Computed values

At the TASK level, an O vacancy near the interface of Si2N2O on Si(001) (2.3 Å into the amorphous Si2N2O from interface 1, at a site bonded to 2 Si) (remark: one site in one model; shallow levels aren't counted) shows a q for all EF within the Si band gap of 0.00 e.
At the PBEsol ΔSCF on r2SCAN+rVV10 geometries level, a C atom (in C2H5Zn; bonded to 3 H and C) of the adsorbed product of the step O-H* + ZnEt2 → O-ZnEt* + C2H6 on amorphous Al2O3 with 7.2 OH per nm² (coverage 0.90 per nm²) (remark: its lab check passed, but had no case like this; one small patch, and a learned potential made the glass; the surface is metastable, as it has a lower form; the product may have lower forms) shows a C 1s binding energy (referenced to the vacuum level of the adsorbate-free surface, calibrated to one measured line) of 290.04 eV.
At the harmonic transition-state theory on RPBE//rev-vdW-DF2 level, the reaction Ru(EtCp)2* → Ru(cyclo[C(CHCH3)CHCHCHCH])(EtCp)* + H* on Ru(0001) (remark: an adsorbate's ring lies on the surface, and has nearly left its metal) shows a log10 of the reverse rate coefficient in s⁻¹ per surface site at 300 °C, for unit coverages of the reacting species of -0.6.
At the r2SCAN+rVV10 level, the reaction Zr* + F* + CH3COOH(g) → Zr(CH3COO)* + HF(g) at a top Zr atom (originally bonded to 6 F) on (100) crystal plane of beta-phase ZrF4, as a surface (cell area 1.54 nm²) (remark: not checked against measurements) shows a reaction energy of the ligand's uptake of -0.70 eV.